{"compound": "AlN", "system": "N–H defect pair (Nᵢ–Hᵢ), charge +1, spin 1/2, about C1 symmetry, nucleus: Al with 4 N at 1.85 to 1.87 Å, 1.85 Å from the atom with the most spin", "method": "DD-PBE0 on HSE06 geometries", "aluminum-27 nuclear quadrupole coupling eQV_zz/h [MHz]": 7.10, "∫(ρ↑ − ρ↓) dV over the atom's Voronoi cell [electrons]": -0.001}
{"compound": "theta-Al₂O₃", "system": "Al vacancy (VAl), charge -2, spin 1/2, on the Al site with 4 O at a mean 1.77 Å, about Cs symmetry, nucleus: Al with 4 O at 1.73 to 1.77 Å, 3.18 Å from the atom with the most spin", "method": "r²SCAN on HSE06 geometries", "aluminum-27 nuclear quadrupole coupling eQV_zz/h [MHz]": -5.46, "∫(ρ↑ − ρ↓) dV over the atom's Voronoi cell [electrons]": -0.001}